We ran a learned potential, quasi-harmonic to first order, on a structure that the potential relaxed and DFT didn't on TaNi2Te2 (Pnma) and found that its thermal expansion along c at 300 K by a learned potential is 7.7 10⁻⁶/K. When cubic Sc₆MgC₂O₆ (No. 225) is calculated with a learned potential, quasi-harmonic to first order, on a structure that the potential relaxed and DFT didn't, the thermal expansion along c at 300 K by a learned potential is 9.1 10⁻⁶/K.